Simulation summary

At the DFT-r2SCAN level, Sn at the Ru(0001)/TiN(111) coincidence interface with N-terminated TiN (most stable site, one solute atom per 1.01 nm², matched at 16:13 surface cells, rotated by 13.9°, TiN strained by 0.3% and 0.3%) (remark: an idealized interface, with no sites tried inside the TiN) shows a minimum Sn-Ru distance from the solute of 2.73 Å, a minimum Sn-N distance from the solute of 3.57 Å, a QTAIM charge of the Sn solute of 0.59 e and a V_Voronoi of the Sn solute of 14.9 Å³.